DFT results

r2SCAN+rVV10 gives cubic Ir2P(110) on hexagonal AlN(11-20) a minimum atom–atom distance between film and substrate of 2.11 angstrom and an interface dipole Δ of 0.95 eV.

r2SCAN with HSE06 band edges gives a Rh3Mn electrode on a-Al2O3 (remark: a learned potential made the glass; doubtful) a hole injection barrier of 3.763 eV.

r²SCAN gives TaNi2/InP(001) a specific interfacial energy of 0.46 J m⁻².

r2SCAN+rVV10 gives trigonal GeO2(10-10) on cubic Au(111) (remark: an idealized interface; this method failed its lab check) an inverse interface capacitance with both electronic and lattice screening of -1.7 m²/F and a relaxed-ion interfacial contribution to the equivalent oxide thickness of -0.6 angstrom.

r2SCAN with HSE06 band edges gives LaIr5/GaN(0001) (remark: this method failed its lab check) an electron injection barrier of -0.42 eV and a hole injection barrier of 3.57 eV.

r2SCAN+rVV10 with HSE06 band edges gives cubic La2Zr2O7(110) covered by tetragonal RuO2(100) (remark: this method failed a lab check: a barrier's change between two metals on one substrate) an electron injection barrier of 3.18 eV and a hole injection barrier of 2.36 eV.

r2SCAN+rVV10 gives orthorhombic Hf3AlN(001) on tetragonal CaHI(001) (remark: this method failed a lab check: work of separation) an interfacial work of separation of 0.42 J m⁻².

r2SCAN+rVV10 predicts that hexagonal VB2(10-11) on trigonal SrMg2N2(0001) has a minimum atom–atom distance between film and substrate of 2.35 angstrom and an interface dipole Δ of 1.49 eV.

r2SCAN+rVV10 with HSE06 band edges gives monoclinic LaTaO4(001) on top of orthorhombic OsAs2(010) a valence band offset ΔEv (positive if lower in OsAs2) of -2.76 eV and a conduction band offset ΔEc (positive if lower in OsAs2) of 0.98 eV.

HSE predicts that Zn substituting for Al or Ga at the AlN/GaN(0001) interface (2D concentration of 2.85×10¹⁴ atoms per cm²) has an E_seg (relative to bulk GaN) of -0.04 eV, an E_seg (relative to bulk AlN) of -0.19 eV and a partitioning energy (bulk AlN minus bulk GaN) of 0.14 eV.

r2SCAN+rVV10 predicts that monolayer arsenene on PdBi2 has an unrelaxed separation energy per unit area of 0.310 J m⁻², an equilibrium interlayer distance deq of 3.442 angstrom, a work function Φ of the contact of 3.834 eV and a change in E_vac after adding the 2D layer of 0.283 eV.

r2SCAN+rVV10 predicts that cubic PaN(110) on orthorhombic SrH2(011) has a minimum atom–atom distance between film and substrate of 2.27 angstrom and an interface dipole Δ of 0.60 eV.

HSE06 + SOC predicts that Hg0.25Mg0.75S/ZnSe on ZnSe(001) has a conduction band offset ΔEc (positive if lower in Hg0.25Mg0.75S) of 0.376 eV, a valence band offset ΔEv (positive if lower in ZnSe) of -0.932 eV, a calculated band gap Eg of Hg0.25Mg0.75S of 2.879 eV and a calculated band gap Eg of ZnSe of 2.323 eV.

r2SCAN+rVV10 predicts that Ru(0001) on top of β-gallia-structured Ga2O3(100) has an interlayer distance at the interface of 2.33 angstrom.

HSE06 + SOC predicts that Al0.4375Ga0.5625P/AlAs0.5P0.5 on AlAs0.5P0.5(001) has a conduction band offset ΔEc (positive if lower in Al0.4375Ga0.5625P) of -0.071 eV, a valence band offset ΔEv (positive if lower in AlAs0.5P0.5) of 0.145 eV, a calculated band gap Eg of Al0.4375Ga0.5625P of 1.986 eV and a calculated band gap Eg of AlAs0.5P0.5 of 2.060 eV.

dielectric-dependent PBE0 predicts that GaN covered by a-Ho0.6Al0.4O1.5 (remark: a learned potential made the glass; 4f levels left out) has a calculated gate dielectric bandgap of 6.140 eV.